Relaxed structures from a DFT study of an ordered monolayer of C6H6O (R-OH → RO* + H*, R = phenyl, H* on a surface anion) on bare monoclinic ZrO2(001)

They can include metastable forms, forms that only their symmetry keeps from distorting, and reference structures, such as a clean host or a free molecule. Many lattices were held, and may come from another functional. Learned potentials proposed many of the starting structures, and made any amorphous part.

A slab (6 C, 6 H, 17 O and 8 Zr atoms), relaxed in rev-vdW-DF2 with the first 6 atoms held:
37
Lattice="5.1277 0 0 0 5.2321 0 0 0 36" pbc="T T F"
O 4.068 3.734 1
O 1.314 1.067 1.239
Zr 2.827 5.001 1.897
Zr 0.121 2.426 2.085
O 1.55 3.726 2.686
O 3.697 1.302 2.989
O 3.972 3.995 3.591
O 0.909 1.599 4.018
Zr 2.517 2.828 4.499
Zr 4.8 0.216 4.844
O 1.269 4.207 5.322
O 3.228 1.297 5.771
O 3.663 3.861 6.188
O 0.45 0.958 6.775
Zr 2.119 4.992 7.138
Zr 4.404 2.427 7.554
O 0.903 3.587 7.987
O 2.819 1.314 8.444
O 3.254 3.981 8.798
O 5.111 1.779 9.582
Zr 1.752 2.797 9.9
Zr 3.863 0.219 10.111
O 0.584 4.476 10.677
O 2.42 1.24 11.014
H 1.234 5.167 11.003
O 3.066 3.843 11.368
C 3.007 3.905 12.738
H 4.6 0.146 12.887
H 1.438 2.427 12.941
C 3.861 4.78 13.43
C 2.095 3.124 13.463
C 3.794 4.88 14.818
C 2.041 3.226 14.853
H 4.465 0.338 15.335
H 1.323 2.612 15.402
C 2.885 4.103 15.538
H 2.833 4.182 16.626

A slab (6 C, 6 H, 17 O and 8 Zr atoms), relaxed in rev-vdW-DF2 with the first 6 atoms held:
37
Lattice="5.1277 0 0 0 5.2321 0 0 0 36" pbc="T T F"
O 4.068 3.734 1
O 1.314 1.067 1.239
Zr 2.827 5.001 1.897
Zr 0.121 2.426 2.085
O 1.55 3.726 2.686
O 3.697 1.302 2.989
O 3.975 3.992 3.59
O 0.911 1.598 4.019
Zr 2.523 2.822 4.499
Zr 4.812 0.207 4.844
O 1.281 4.207 5.315
O 3.234 1.286 5.774
O 3.669 3.847 6.189
O 0.455 0.943 6.777
Zr 2.134 4.994 7.139
Zr 4.386 2.395 7.554
O 0.912 3.568 7.969
O 2.843 1.273 8.454
O 3.268 3.961 8.798
O 5.113 1.762 9.581
Zr 1.671 2.916 9.898
Zr 3.966 0.147 10.102
O 0.566 4.446 10.595
H 1.662 0.5 11.126
O 2.366 1.216 11.078
O 3.07 3.826 11.375
C 3.019 3.889 12.744
H 4.771 5.16 12.883
H 1.284 2.606 12.95
C 3.964 4.666 13.433
C 2.03 3.209 13.47
C 3.912 4.772 14.822
C 1.999 3.305 14.861
H 4.656 0.152 15.338
H 1.222 2.769 15.411
C 2.932 4.088 15.545
H 2.897 4.163 16.634

A slab (6 C, 6 H, 17 O and 8 Zr atoms), relaxed in rev-vdW-DF2 with the first 6 atoms held:
37
Lattice="5.1277 0 0 0 5.2321 0 0 0 36" pbc="T T F"
O 4.068 3.734 1
O 1.314 1.067 1.239
Zr 2.827 5.001 1.897
Zr 0.121 2.426 2.085
O 1.55 3.726 2.686
O 3.697 1.302 2.989
O 3.97 3.991 3.594
O 0.917 1.593 4.005
Zr 2.515 2.829 4.504
Zr 4.809 0.217 4.838
O 1.267 4.204 5.319
O 3.234 1.296 5.78
O 3.656 3.859 6.199
O 0.477 0.987 6.733
Zr 2.124 5.004 7.141
Zr 4.381 2.389 7.553
O 0.867 3.625 7.98
O 2.847 1.261 8.473
O 3.24 3.939 8.819
O 0.071 1.681 9.496
Zr 1.643 2.952 9.893
Zr 3.982 0.147 10.095
O 0.448 4.325 10.63
O 2.621 1.435 11.119
O 2.954 4.024 11.453
H 2.596 1.47 12.097
C 2.801 4.129 12.788
H 1.003 2.914 12.902
H 4.564 0.139 13.037
C 1.757 3.47 13.468
C 3.706 4.908 13.54
C 1.638 3.582 14.853
C 3.56 5.033 14.92
H 0.817 3.065 15.357
H 4.275 0.411 15.479
C 2.529 4.367 15.588
H 2.421 4.46 16.671

A slab (12 C, 12 H, 50 O and 24 Zr atoms), relaxed in rev-vdW-DF2 with the first 18 atoms held:
98
Lattice="-10.2553 5.2321 0 -5.1277 -5.2321 0 0 0 36" pbc="T T F"
O -11.315 -1.499 1
O -6.187 -1.498 1
O -11.315 3.734 1
O -14.069 1.067 1.239
O -8.942 1.067 1.239
O -3.814 1.067 1.239
Zr -12.556 -0.231 1.897
Zr -7.429 -0.231 1.897
Zr -2.301 -0.231 1.897
Zr -5.007 -2.806 2.085
Zr -10.134 2.426 2.085
Zr -5.007 2.426 2.085
O -8.705 -1.506 2.686
O -3.577 -1.506 2.686
O -8.705 3.726 2.686
O -6.558 -3.93 2.989
O -11.686 1.302 2.989
O -6.558 1.302 2.989
O -11.415 -1.244 3.608
O -6.282 -1.24 3.589
O -11.409 3.98 3.603
O -4.197 -3.657 4
O -9.329 1.577 3.992
O -4.209 1.593 3.999
Zr -7.745 -2.402 4.49
Zr -2.608 -2.414 4.512
Zr -7.736 2.81 4.509
Zr -5.433 -5.029 4.837
Zr -10.568 0.217 4.84
Zr -5.449 0.223 4.834
O -9.003 -1.05 5.344
O -3.854 -1.021 5.313
O -9.007 4.146 5.371
O -7.001 -3.93 5.754
O -12.131 1.287 5.773
O -7.013 1.293 5.76
O -11.723 -1.376 6.236
O -6.605 -1.357 6.173
O -1.472 -1.369 6.228
O -4.631 -4.242 6.709
O -9.739 1.016 6.723
O -4.648 0.993 6.745
Zr -3.016 -0.237 7.144
Zr -13.265 -0.255 7.162
Zr -8.132 -0.251 7.164
Zr -5.877 -2.823 7.469
Zr -10.942 2.404 7.572
Zr -5.837 2.418 7.586
O -4.263 -1.63 7.935
O -9.336 -1.649 8.04
O -9.453 3.737 8.125
O -7.412 -3.918 8.408
O -7.343 1.238 8.432
O -12.543 1.288 8.435
O -6.957 -1.307 8.824
O -12.169 -1.269 8.878
O -1.922 -1.284 8.885
O -5.038 -3.6 9.42
O -10.142 1.629 9.44
O -5.055 1.698 9.602
Zr -3.438 -2.459 9.8
Zr -8.42 -2.527 9.902
Zr -8.605 2.917 10.037
Zr -1.048 0.138 10.089
Zr -6.385 0.224 10.13
Zr -11.486 0.257 10.14
O -9.679 -0.836 10.685
O -4.423 -0.822 10.73
O -9.997 4.119 10.882
H -3.768 -0.091 10.981
O -2.544 1.065 11.01
O -7.768 1.299 11.019
O -12.593 1.7 11.022
H -9.045 -0.173 11.067
O -7.169 -1.447 11.363
O -12.427 -1.149 11.474
C -7.285 -1.397 12.736
H -9.224 -2.372 12.805
C -12.364 -1.143 12.848
H -5.37 -0.424 12.993
H -11.448 0.826 12.955
H -8.134 2.137 13.086
C -8.414 -1.918 13.382
C -6.271 -0.793 13.491
C -11.787 -0.049 13.515
C -7.716 3.004 13.597
C -8.525 -1.826 14.769
C -6.396 -0.7 14.877
C -11.694 -0.044 14.906
C -7.621 3.025 14.989
H -9.419 -2.223 15.256
H -11.242 0.817 15.406
C -7.521 -1.215 15.523
H -5.599 -0.224 15.454
H -7.996 2.169 15.555
C -12.178 -1.119 15.653
H -7.613 -1.145 16.608
H -12.111 -1.108 16.743

A slab (12 C, 12 H, 50 O and 24 Zr atoms), relaxed in rev-vdW-DF2 with the first 18 atoms held:
98
Lattice="-10.2553 5.2321 0 -5.1277 -5.2321 0 0 0 36" pbc="T T F"
O -11.315 -1.499 1
O -6.187 -1.498 1
O -11.315 3.734 1
O -14.069 1.067 1.239
O -8.942 1.067 1.239
O -3.814 1.067 1.239
Zr -12.556 -0.231 1.897
Zr -7.429 -0.231 1.897
Zr -2.301 -0.231 1.897
Zr -5.007 -2.806 2.085
Zr -10.134 2.426 2.085
Zr -5.007 2.426 2.085
O -8.705 -1.506 2.686
O -3.577 -1.506 2.686
O -8.705 3.726 2.686
O -6.558 -3.93 2.989
O -11.686 1.302 2.989
O -6.558 1.302 2.989
O -6.277 -1.264 3.593
O -11.416 -1.233 3.584
O -11.426 3.988 3.629
O -4.193 -3.669 3.99
O -9.337 1.589 3.992
O -4.174 1.553 3.966
Zr -7.73 -2.424 4.5
Zr -2.62 -2.419 4.534
Zr -7.75 2.832 4.483
Zr -10.597 0.241 4.835
Zr -5.406 0.191 4.816
Zr -5.433 -5.017 4.852
O -9.006 -1.034 5.297
O -3.888 -1.113 5.411
O -9.028 4.152 5.385
O -6.974 1.298 5.716
O -6.992 -3.949 5.775
O -12.153 1.296 5.793
O -11.752 -1.345 6.144
O -6.603 -1.375 6.208
O -1.481 -1.374 6.285
O -4.568 1.031 6.629
O -4.593 -4.193 6.718
O -9.764 1.05 6.732
Zr -8.148 -0.246 7.086
Zr -13.281 -0.267 7.189
Zr -2.99 -0.219 7.208
Zr -5.84 2.407 7.394
Zr -5.826 -2.834 7.583
Zr -10.995 2.417 7.641
O -9.437 -1.554 7.921
O -4.395 -1.389 8.197
O -9.402 3.646 8.15
O -7.359 1.274 8.324
O -7.392 -3.906 8.436
O -12.506 1.219 8.514
O -12.035 -1.402 8.741
O -7.119 -1.281 8.86
O -1.926 -1.22 8.954
O -4.95 1.556 9.279
O -4.969 -3.621 9.412
O -10.175 1.607 9.58
Zr -8.734 -2.287 9.826
Zr -8.357 2.473 9.775
Zr -3.495 -2.244 10.019
Zr -6.09 0.081 9.988
Zr -11.521 0.054 10.134
Zr -1.322 0.47 10.303
O -9.975 -1.028 10.757
O -4.924 -1.192 10.92
O -13.203 -1.108 10.998
O -7.425 1.132 10.97
O -7.593 -3.365 11.059
O -12.657 1.516 11.206
H -13.995 -0.576 11.364
O -2.353 -1.018 11.471
O -5.023 -4.998 11.819
H -12.846 1.485 12.17
C -2.48 -0.95 12.845
H -4.017 0.557 12.801
H -6.154 -2.93 13.018
C -4.758 -4.574 13.095
H -11.168 2.837 13.168
C -3.38 -0.056 13.436
H -13.551 -0.9 13.466
C -5.424 -3.462 13.632
C -11.896 3.498 13.646
C -14.059 -0.022 13.873
C -3.409 0.072 14.823
C -5.163 -3.068 14.942
C -1.682 -1.597 15.034
C -13.806 0.392 15.183
H -4.099 0.788 15.278
H -5.691 -2.203 15.351
C -2.557 -0.687 15.627
C -4.233 -3.753 15.727
H -11.262 3.04 15.652
H -13.072 -0.154 15.782
H -2.572 -0.568 16.712
H -4.033 -3.432 16.75

A slab (12 C, 12 H, 50 O and 24 Zr atoms), relaxed in rev-vdW-DF2 with the first 18 atoms held:
98
Lattice="-10.2553 5.2321 0 -5.1277 -5.2321 0 0 0 36" pbc="T T F"
O -11.315 -1.499 1
O -6.187 -1.498 1
O -11.315 3.734 1
O -14.069 1.067 1.239
O -8.942 1.067 1.239
O -3.814 1.067 1.239
Zr -12.556 -0.231 1.897
Zr -7.429 -0.231 1.897
Zr -2.301 -0.231 1.897
Zr -5.007 -2.806 2.085
Zr -10.134 2.426 2.085
Zr -5.007 2.426 2.085
O -8.705 -1.506 2.686
O -3.577 -1.506 2.686
O -8.705 3.726 2.686
O -6.558 -3.93 2.989
O -11.686 1.302 2.989
O -6.558 1.302 2.989
O -11.413 -1.244 3.608
O -6.286 -1.236 3.597
O -11.41 3.977 3.593
O -4.196 -3.655 3.99
O -9.325 1.576 3.991
O -4.216 1.601 4.009
Zr -7.75 -2.394 4.5
Zr -2.611 -2.41 4.503
Zr -7.733 2.809 4.511
Zr -5.434 -5.027 4.824
Zr -10.56 0.214 4.84
Zr -5.457 0.228 4.845
O -3.853 -1.009 5.301
O -9.001 -1.044 5.354
O -9 4.155 5.351
O -7.004 -3.933 5.758
O -12.129 1.289 5.771
O -7.021 1.297 5.779
O -11.719 -1.376 6.239
O -6.613 -1.356 6.19
O -1.471 -1.372 6.209
O -4.624 -4.242 6.675
O -9.736 1.023 6.723
O -4.658 0.995 6.765
Zr -13.256 -0.242 7.141
Zr -3.024 -0.248 7.141
Zr -8.128 -0.233 7.187
Zr -5.885 -2.855 7.465
Zr -10.969 2.402 7.547
Zr -5.837 2.425 7.618
O -4.269 -1.651 7.899
O -9.347 -1.609 8.063
O -9.444 3.713 8.077
O -7.436 -3.932 8.424
O -12.52 1.277 8.425
O -7.319 1.218 8.496
O -6.932 -1.342 8.844
O -12.186 -1.253 8.877
O -1.931 -1.289 8.859
O -5.015 -3.673 9.353
O -10.116 1.615 9.444
O -5.033 1.725 9.609
Zr -3.482 -2.421 9.806
Zr -8.428 -2.485 9.955
Zr -8.665 2.994 9.957
Zr -6.171 0.093 10.11
Zr -1.14 0.198 10.076
Zr -11.511 0.299 10.144
O -4.508 -0.928 10.61
O -9.71 -0.827 10.76
O -10.036 4.149 10.808
O -12.595 1.703 11.035
O -7.57 -3.952 11.065
H -9.049 -0.185 11.114
O -7.683 1.366 11.116
O -7.184 -1.287 11.44
O -12.511 -1.145 11.449
H -7.579 1.537 12.078
C -12.568 -1.239 12.809
C -7.182 -1.189 12.801
H -5.425 0.093 12.844
H -9.351 2.962 12.857
H -8.864 -2.516 13.1
H -10.704 -0.18 13.118
C -6.228 -0.369 13.432
C -8.5 3.319 13.444
C -8.13 -1.865 13.58
C -11.544 -0.689 13.597
C -6.249 -0.203 14.817
C -8.513 3.181 14.833
C -8.127 -1.707 14.966
C -11.58 -0.815 14.984
H -5.505 0.442 15.29
H -9.345 2.655 15.307
H -8.869 -2.243 15.562
C -7.2 -0.869 15.592
H -10.775 -0.375 15.578
C -7.493 3.727 15.612
H -7.212 -0.746 16.676
H -7.512 3.626 16.699
